According to RPBE, Si at the Σ5 (310)[001] symmetric tilt grain boundary in bcc Ta (one solute atom per 1.04 nm²) (remark: the same calculation in r2SCAN missed its lab check) has a segregation energy from a substitutional site in bulk Ta (negative if bound) (most stable site) of -1.17 eV.